DFT results

| formula | symmetry | case | theory | remark | result |
|---|---|---|---|---|---|
| Sn₂Pb₃Se₅ | - | (010)-cut slab, about 9 Å thick ({100} on the underlying cubic axes) | DFT (LDA) | - | E_vac − E_VBM 4.40 eV |
| Cu₂Hf | No. 139 | Mn-on-Hf substitution (Mn_Hf), 1 in 9 | DFT-PBEsol | - | electronic density of states near the Fermi level (within about 0.4 eV) 0.443 states/eV per atom; DOS spin polarization near E_F 0.57 %; total spin moment per cell 4.374 μB; maximum site-projected spin moment 3.757 μB |
| Ta₃Si₂ | No. 127 | - | DFT-HSE06 | doubtful: it includes the strain energy of another functional's geometry | formation enthalpy -0.67 eV/atom |
| Ag₂Sc₂Sr₂Te₃Se₃ | No. 38 | - | mTASK | - | hole eff. mass (directional harmonic avg.) 0.435 m_0; median optical excitation energy 5.434 eV |
| Sc5As4Se | Immm | (010) surface, 5.4 Å film | rev-vdW-DF2 | - | computed energy band gap 0.00 eV |
| FeFr₃F₆ | No. 225 | Mn-on-Fe substitution (Mn_Fe), 1 in 4 | DFT-PBEsol | doubtful: the moment doesn't fit the electron count, so bands are partly filled on this k-mesh | total spin moment per cell 18.74 μB; maximum site-projected spin moment 4.022 μB |
| Ba2Au2Sn | Immm | - | SevenNet-l3i5 (machine-learned potential) | - | formation enthalpy -0.74 eV/atom |
| TiInTl₂Cl₆ | No. 148 | - | DFT-PBEsol | - | stiffness matrix element C13 10.61 GPa; stiffness matrix element C33 11.47 GPa; stiffness matrix element C44 5.29 GPa; maximum site-projected spin moment 0.823 μB; VRH Poisson's ratio 0.360; polycrystalline longitudinal sound velocity 2.114 km/s |
| CaPtCuGa2 | P4/nmm | (100) surface, 4.3 Å film | DFT-HSE06 | doubtful: it includes the strain energy of another functional's geometry | specific surface energy 1.05 J/m² |
| Mn₂GaLiO₆ | No. 146 | N-on-O substitution (N_O) (site 1 of 2), 16.7% N | PBEsol+SOC | - | total spin moment per cell 4.998 μB; maximum site-projected spin moment 2.636 μB; magnitude of the largest atomic orbital magnetic moment 0.015 μB |
| GaAuCa₂ (010) | No. 38 | 4.1 Å film | DFT-r2SCAN | doubtful | electronic density of states near the Fermi level (within about 0.2 eV) 0.599 states/eV per atom |
| ordered Sn₀.₂₅Ge₀.₇₅Se₂ | No. 5 | I-on-Se substitution (I_Se) (site 4 of 4), 1 in 24 | DFT-r2SCAN | - | energy of substitution 0.99 eV |